Calculated properties

formula & system & functional & remark & intrinsic-atomic-orbital (IAO) charge of N (ground state) [e] \\
\hline
Si(001) with an overlayer of Si$_{4}$O$_{5}$N$_{2}$ & N atom (bonded to 1 H at 1.01 Å and 2 Si at 1.71 to 1.73 Å; 4.6 Å into the amorphous Si4O5N2 from the interface) in a stack & DFT-HSE06 & one small model of the interface & -1.07 \\
Si3N4 on Si(111) & N atom (bonded to 2 Si at 1.65 to 1.67 Å with an angle of 120°; 0.0 Å from the defect's centre; 0.8 Å into the amorphous Si3N4 from the interface) at an N dangling bond (backed by two Si) (charge -1; 0.8 Å into the amorphous Si3N4 from the interface) in a stack & DFT-HSE06 & one small model of the interface & -1.17 \\
fully strained Al$_{0.25}$Ga$_{0.75}$N epilayer on GaN(0001) & N atom (bonded to 1 Al at 1.89 Å and 3 Ga at 1.95 Å; 5.1 Å from the defect's centre; 4.2 Å into the Al0.25Ga0.75N from the interface at the N face (000-1) of GaN) at an N vacancy (charge 0; spin moment 1 μB; 0.9 Å into the GaN from the interface at the N face (000-1) of GaN) in a stack & DFT-HSE06 & one small model of the interface; the alloy is an ordered stand-in & -0.91 \\
Al$_{2}$O$_{3}$/Al$_{0.25}$Ga$_{0.75}$N(0001) stack & N atom (bonded to 1 Al at 1.90 Å and 3 Ga at 1.95 to 1.96 Å; 6.1 Å into the Al0.25Ga0.75N from the interface at the N face (000-1) of Al0.25Ga0.75N) in a stack & DFT-HSE06 & one small model of the interface; the glass has partly ordered & -0.91 \\
Si$_{3}$N$_{4}$/Al$_{0.25}$Ga$_{0.75}$N structure with polar interfaces & N atom (bonded to 2 Al at 1.84 to 1.90 Å and 2 Ga at 1.95 to 2.00 Å; 1.8 Å from the defect's centre; 1.3 Å into the Al0.25Ga0.75N from the interface at the metal face (0001) of Al0.25Ga0.75N) at an Al dangling bond (backed by three N) (charge +1; 1.2 Å into the Al0.25Ga0.75N from the interface at the metal face (0001) of Al0.25Ga0.75N) in a stack & DFT-HSE06 & one small model of the interface & -0.98 \\
SiO$_{2}$ on the Si$_{3}$N$_{4}$ substrate in model 2 & N atom (bonded to 3 Si at 1.71 to 1.74 Å; 1.7 Å from the defect's centre; 0.4 Å into the amorphous Si3N4 from the interface) at a Si dangling bond (backed by three N) (charge +1; 2.0 Å into the amorphous Si3N4 from the interface) in a stack & DFT-HSE06 & one small model of the interface & -1.12 \\